Calculated properties

Compound & Case & Theory & Remark & Result \\
\hline
m-Hf$_{0.5}$Zr$_{0.5}$O$_2$ (111) slab in vacuum (P21/c, 3 cation layers) & Hf and Zr in alternate planes, bare & r2SCAN+rVV10 & not checked against measurements; the k-mesh can miss a band edge & ionisation energy I (mean of top and bottom faces) 7.08 eV; electron affinity χ (two-surface average) 2.77 eV; computed energy gap (counting any surface states) 4.30 eV \\
m-HfO$_2$ (001) slab in vacuum (P21/c, 3 cation layers) & bare & HSE06 on r2SCAN+rVV10 geometries & this method missed its lab check; it may have no barrier to the lower form; only metastable; the k-mesh can miss a band edge & bulk-referenced ionization potential on the side with the higher vacuum level 8.58 eV; ionization energy from the bulk VBM at the surface with the lower vacuum level 8.35 eV \\
Pca2_1 ZrO$_2$ (100) slab in vacuum (6 cation layers) & polar axis c, at -3% biaxial strain, bare & HSE06 on r2SCAN+rVV10 geometries & not checked against measurements; the k-mesh can miss a band edge & ionisation energy I (mean of top and bottom faces) 8.59 eV; electron affinity χ (two-surface average) 3.26 eV; computed energy gap (counting any surface states) 5.33 eV \\